Q: What does r²SCAN+rVV10 give for the (110) Zn₂Mg₃Sr₄ surface (C2/m, monoclinic) (film 12.8 angstroms in thickness)?
A: The E_surf is 0.8 J/m².

Task: estimate the r²SCAN+D3(BJ)+SOC result for the (100) GaRhZr₄ surface (I422, tetragonal) (film 16.6 angstroms in thickness) (remark: doubtful: it includes the strain energy of another functional's geometry).
Answer: E_surf 2.3 J/m²

Q: What does r²SCAN+rVV10 give for the (100) surface of Ba4AsBr5 (Immm) (9.7 Å film)?
A: The E_surf is 0.5 J/m².

Q: What does r²SCAN give for the (101̄0) Pt₂ScLaGe₂ surface (P3̄m1, trigonal) (film 11.3 angstroms in thickness) (remark: doubtful: it includes the strain energy of another functional's geometry)?
A: The E_surf is 1.7 J/m².

Task: estimate the EAM (force field) result for the (112̄0) Cu₄Ag₃ surface (R3̄m, rhombohedral) (film 6.8 angstroms in thickness).
Answer: E_surf 1.1 J/m²

Task: estimate the r²SCAN result for the (001) TiLiSi₂O₆ clinopyroxene surface (C2/c, monoclinic) (film 9.9 angstroms in thickness).
Answer: E_surf 1.7 J/m²

Task: estimate the LDA result for a (112̄0) slab of vanadium monosulfide (VS) (P6̄m2, hexagonal) (film 9.3 angstroms in thickness) (remark: doubtful: it includes the strain energy of another functional's geometry).
Answer: E_surf 1.9 J/m²

Task: estimate the r²SCAN result for the (001) CdNaRbO₂ surface (C2/c, monoclinic) (film 7.2 angstroms in thickness).
Answer: E_surf 0.6 J/m²